the Bethe-Salpeter equation (on r²SCAN's bands) predicts that Rb2U3O8(TeO3)2 (space group P-1) has a binding energy of the lowest singlet exciton by the Bethe-Salpeter equation of 1.545 eV, a height of the lowest singlet exciton above the lowest triplet of 843.8 meV, a best-polarised oscillator strength of the first bright exciton of 0.311 per nm³, a total oscillator strength of the first bright exciton of 0.10 per nm³, a separation of the lowest singlet from the first that isn't dark of 153 meV and a height of the first bright exciton above the lowest singlet of 304 meV. the Bethe-Salpeter equation (on r²SCAN's bands) predicts that β-tellurium trioxide has a binding energy of the lowest singlet exciton by the Bethe-Salpeter equation of 0.317 eV, a height of the lowest singlet exciton above the lowest triplet of 124.0 meV and a separation of the lowest singlet from the first that isn't dark of 186 meV.